Simulation summary

crystal & system & theory & Al-O Wiberg bond order (bond to the leaving group) & charge of the central Al in Knizia's intrinsic atomic orbital scheme [e] & IAO atomic charge on the departing O atom [e] & Wiberg bond index of the forming Al–F bond \\
\hline
TS1 (AlCl2(H2O)-OAl(OH)2(H2O) + HF, Al–O cleavage, Al2O3 cluster model, aq.) & 3 further explicit waters, etchant at 1 mol/L, a path on which the metal first binds the new group; at this point: Al-F forms & ωB97M-V/SMD//B3LYP-D4 & 0.45 & 1.22 & -0.88 & 0.13 \\